Computed values

formula & space group & case & method & result \\
\hline
hexagonal Os₂B(202̄1) slab & P6₃/mmc & - & DFT (r2SCAN) & work function 5.2 eV \\
L12 Al₃Sc & Pm3̄m & - & r2SCAN, from the Fermi surface & mean plasma frequency 5.94 eV \\
hexagonal Be₃ZnSe₄ & P6₃mc & carriers: holes & PBEsol, with HSE06's band energies & hole mobility from full matrix elements, along the best axis 200 cm²/(V s); hole mobility in the basal plane, where the crystal is tetragonal, trigonal or hexagonal 200 cm²/(V s); hole mobility along c, where the crystal is tetragonal, trigonal or hexagonal 89 cm²/(V s); weighted hole mobility, the mobility times the density-of-states mass to the power 3/2 69 cm²/(V s); momentum relaxation time of holes 58 fs; size of the Seebeck coefficient with 10¹⁸ holes per cm³, by that model 380 μV/K \\
PbZrSi2Se6 & P312 & - & r2SCAN+rVV10 & volume 27 Å³ per atom \\
Mg3B5C & Cmmm & - & isotropic Eliashberg theory in r2SCAN & superconducting temperature by isotropic Eliashberg theory 1.9 K \\
rhombohedral Sn₂SbAs & R3̄m & - & DFT (r2SCAN) & volume 26 Å³ per atom \\
monoclinic Pd₃Ca₇O₁₂ & C2 & - & DFT (r2SCAN) & net moment 0.0 μB per atom \\
tetragonal Al₃In₂As₅ & I4̄m2 & - & r2SCANh & volume 25 Å³ per atom \\
monoclinic YLa₃Sb₄Te₄ & Cm & - & r2SCAN+rVV10 & shear modulus 35 GPa; Young's modulus 87 GPa \\
tetragonal Al₄InN₅(312) slab & I4̄ & - & r2SCAN+rVV10 & surface energy 2.5 J/m² \\
monoclinic In₂K₂As₃ & C2/m & - & DFT (r2SCAN) & calculated band gap 1.1 eV \\
rhombohedral Ta₄C₃SCl & R3m & - & DFT (PBEsol) & density 11.15 g/cm³; energy above competing phases 35 meV/atom; states at Fermi level 0.37 per eV per atom \\
monoclinic SnHg₂Ag₃CsAs₄Te₂Se₁₀ & C2 & - & r2SCAN+rVV10 & lattice thermal conductivity in its best direction at 300 K by the Boltzmann equation in r2SCAN 0.25 W/(m K) \\
trigonal CdMg₂O₃ & P3̄m1 & - & DFT (r2SCAN) & volume 11 Å³ per atom \\
MgPd5S & P4/mmm & - & DFT (r2SCAN) & ratio of the second-greatest to the greatest of the three principal plasma energies 0.84; share of sunlight that a flat surface absorbs 38 %; transmittance of daylight through a film 10 nm thick 26 %; plasmonic quality −ε1/ε2 at 633 nm 0.51; reflectance at 633 nm 65 %; contrast of the reflectance between polarisations at 633 nm 6 points \\
trigonal HgSe₄ & P3₁21 & temperature: 600, bands: hse06, carriers: electrons, doping: 19 & strained cells' stresses (r2SCAN+rVV10) & longitudinal modulus, as AMSET was given it 41 GPa \\